At the r2SCAN level, a (110) thin film of EuO (≈9 Å thick, Eu → Ce substitution at the outermost Eu sites) shows an electronic DOS in a window of about ±0.2 eV centered on the Fermi energy of 0.744 states/eV per atom, a spin polarization P close to the Fermi level of 75.56 % and a maximum local spin moment of 6.668 μB. At the SevenNet-l3i5 (machine-learned potential) level, N substituting for O (site 1 of 4) in MgZn3O4 [Cm] (under -2.4% of biaxial strain in the (11-20) plane, 1 in 16) shows an energy of substitution of 5.21 eV. According to PBEsol, the (100) facet of gamma-TaNO (12.4-Å-thick slab) has a γ$_{surf}$ of 1.05 J m⁻². According to PBE, tetragonal TaTiC$_2$ [P4/mmm, no. 123] has a mean atomic volume of 10.7 Å³ per atom. At the PBE+D3(BJ) level, a sheet of delta-GaSe [P63mc] (4 layers) shows a mean nearest-neighbour distance of 2.467 angstrom, a thickness excluding van der Waals radii of 28.70 angstrom and a mean interlayer spacing ⟨d⟩ of 7.955 angstrom. According to PBEsol, the (010) facet of orthorhombic NiSi [Pmmn, no. 59] (8.2-Å-thick slab) has a mean nearest-neighbour distance of 2.304 angstrom, a vertical distance between the film's topmost and bottommost nuclei of 6.491 angstrom and a shortest interatomic distance d$_{min}$ of 2.263 angstrom. According to HSE06@PBE, the (001) facet of monoclinic YGaO$_3$ [C2/m, no. 12] (18.1-Å-thick slab) has a valence band maximum below the vacuum level of 7.90 eV. According to PBEsol, cubic ordered SrZr$_{0.5}$Ti$_{0.5}$O$_3$ [Fm$\bar{3}$m, no. 225] has a mean atomic volume of 12.9 Å³ per atom.